r2SCAN+rVV10 gives Zr<sub>3</sub>SeS [Cmcm] (remark: doubtful: it includes the strain energy of another functional's geometry) an energy of mixing from Zr3Se2 and Zr3S2 in the I4/mmm structure of 16.01 meV/atom.